| Crystal | Case | Theory | Remark | Shortest C–F bond [Å] | Longest C–F bond [Å] | Length of the C–C bond [Å] | Distance from adsorbate C to the bonded surface Si atom [Å] | Vertical distance above the highest heavy atom of the adsorbate-free surface [Å] |
|---|---|---|---|---|---|---|---|---|
| uncovered (100) face of Si₀.₅Ge₀.₅, reconstructed into asymmetric dimers with primitive (2×2) periodicity | C atom (bonded to 2 F and C, and to Si of the surface) of intact adsorbed hexafluorobutadiene, coverage = 0.82/nm2 | r2SCAN+rVV10 | one random arrangement of the alloy | 1.37 | 1.38 | 1.51 | 1.95 | 1.4 |